| formula | space group | functional | maximum spin polarization of the phonon-limited current over all directions [%] | abs(mean current spin polarization), e–ph scattering only [%] | phonon-limited resistivity along the most conductive direction at 300 K [micro-ohm cm] |
|---|---|---|---|---|---|
| hexagonal Fe3GaSn2 | #191 | PBEsol | 0.00 | 0.00 | 10.83 |
| ScMnPt2 | P4/mmm | PBEsol | 0.00 | 0.00 | 6.22 |